{"compound": "Tl2ReCl2Br4", "space_group": "C2/m", "method": "HLE16", "remark": "not the ground state", "magnetic moment [μB per atom]": 0.33}
{"compound": "CaMgLa4Se5S", "space_group": "Pm, No. 6", "method": "PET-OMat-S (machine-learned potential)", "formation enthalpy [eV/atom]": -1.84}
{"compound": "Zn8S5Se3", "space_group": "Pmm2, No. 25", "method": "HSE", "computed largest energy gap near the Fermi level [eV]": 2.615, "computed E_gap (HOMO-LUMO) [eV]": 2.615}
{"compound": "(100) Y5Bi4Se surface", "space_group": "I4/m, No. 87", "system": "19.4 Å slab", "method": "vdW-DF-cx", "remark": "doubtful: it includes the strain energy of another functional's geometry", "surface energy per unit area [J/m^2]": 0.97}
{"compound": "SiSbSe3", "system": "ultrathin sheet", "method": "HISS+SOC", "ionization potential (IP) [eV]": 5.99}
{"compound": "MgScPt4Si2", "space_group": "Amm2, No. 38", "system": "neutral scandium-on-platinum antisite defect (site 1 of 2), 24 atoms/cell", "method": "HSEsol", "N(E) within ~0.4 eV of EF [states/eV per atom]": 0.294}
{"compound": "TiCrAl6", "space_group": "P4/mmm, No. 123", "system": "neutral aluminum-on-titanium antisite defect, 32 atoms/cell", "method": "PBEsol+DMFT", "largest screened d-shell local moment in the paramagnetic phase [Bohr magnetons]": 1.673, "max. instantaneous d moment [Bohr magnetons]": 2.497}
{"compound": "Mg3ZnHf4N8", "space_group": "C2, No. 5", "method": "SevenNet-0+D3(BJ) (machine-learned potential)", "mean atomic volume [Å³ per atom]": 13.9}
{"compound": "Au12Ge", "space_group": "Im-3, No. 204", "system": "gold-site gallium, 1 out of 24", "method": "r²SCAN", "N(E) within ~0.4 eV of EF [states/eV per atom]": 0.308}
{"compound": "CuAlTe2", "space_group": "I-42d", "system": "Mo substituting for Cu, 1 in 8", "method": "GGA-PBEsol", "remark": "doubtful: a missing or small moment may come from starting with too little spin, or none", "net spin magnetic moment per cell [Bohr magnetons]": 1.002, "maximum spin magnetic moment on a single atom [Bohr magnetons]": 0.500}
{"compound": "(10-10) CaZnIn surface", "space_group": "P-62m, No. 189", "system": "6.3 Å slab", "method": "HSE", "remark": "doubtful: it includes the strain energy of another functional's geometry", "surface energy per unit area [J/m^2]": 0.84}
{"compound": "In7AlP6As2", "space_group": "R3m", "system": "neutral Al-on-In antisite (site 7 of 7), 48-atom cell, from the pure elements", "method": "GGA-PBEsol", "E_form [eV]": -0.66}